Simulation summary

Task: estimate the r²SCAN+rVV10 with HSE06 band edges result for cubic NaCl(100) on half-Heusler TmNiSb(100) (remark: 4f levels left out).
Answer: valence-band edge of NaCl above that of TmNiSb -5.14 eV and conduction-band edge of NaCl above that of TmNiSb 1.17 eV

Q: What does r²SCAN+rVV10 give for a cubic BaO(100)/cubic CsBr(100) junction?
A: The work of separation W$_{sep}$ is 0.170 J m-2, the minimum atom–atom distance between film and substrate is 3.64 Å and the dipole-induced potential shift at the interface is 0.341 eV.

Task: estimate the r²SCAN+rVV10 result for a hexagonal Ti(0001)/monoclinic In$_{2}$Ge$_{2}$O$_{7}$(010) junction, coincidence cell 3 (remark: this method failed a lab check: work of separation).
Answer: work of separation W$_{sep}$ 4.01 J m-2

Q: What does r2SCAN give for a-Al$_{0.8}$Ba$_{0.2}$O$_{0.85}$N$_{0.37}$/GaN (remark: a learned potential made the glass)?
A: The mass density of the insulator is 3.46 g cm⁻³ and the optical permittivity of the dielectric is 3.13.

Q: What does r²SCAN+rVV10 give for V2W2Ru in I4/mmm (partner: MgO(001))?
A: The W$_{adh}$ with MgO(001) (DFT, r²SCAN+rVV10) is 2.59 J m-2.

Q: What does r²SCAN+rVV10 give for a tetragonal GeO$_{2}$(100)/tetragonal MnO$_{2}$(100) junction?
A: The work of separation W$_{sep}$ is 3.19 J m-2, the minimum atom–atom distance between film and substrate is 1.90 Å and the dipole-induced potential shift at the interface is 0.782 eV.

Task: estimate the r2SCAN result for Ti$_{3}$Ta$_{5}$C$_{4}$ in P2$_{1}$.
Answer: formation energy per atom -0.70 eV/atom

Q: What does r²SCAN+rVV10 with HSE06 band edges give for rhombohedral Ga$_{2}$O$_{3}$(10$\bar{1}$1) on tetragonal SnO$_{2}$(100)?
A: The valence-band edge of Ga$_{2}$O$_{3}$ above that of SnO$_{2}$ is 0.635 eV and the conduction-band edge of Ga$_{2}$O$_{3}$ above that of SnO$_{2}$ is 2.42 eV.

Q: What does r²SCAN+rVV10 with HSE06 band edges give for chalcopyrite AgInTe$_{2}$(001) on cubic PbTe(100)?
A: The valence-band edge of AgInTe$_{2}$ above that of PbTe is -0.900 eV and the conduction-band edge of AgInTe$_{2}$ above that of PbTe is -0.488 eV.

Q: What does r²SCAN+rVV10 with HSE06 band edges give for cubic NaBr(100) on tetragonal Ba$_{2}$SnO$_{4}$(001)?
A: The valence-band edge of NaBr above that of Ba$_{2}$SnO$_{4}$ is 0.0225 eV and the conduction-band edge of NaBr above that of Ba$_{2}$SnO$_{4}$ is 0.938 eV.

Task: estimate the r²SCAN+rVV10 result for a tetragonal Pt$_{2}$Si(100)/B1 MgO(100) junction (remark: this method failed a lab check: work of separation).
Answer: work of separation W$_{sep}$ 0.854 J m-2

Q: What does r2SCAN give for Mg3S4 in P-3m1?
A: The ε$_{elec}$ from r2SCAN is 5.08.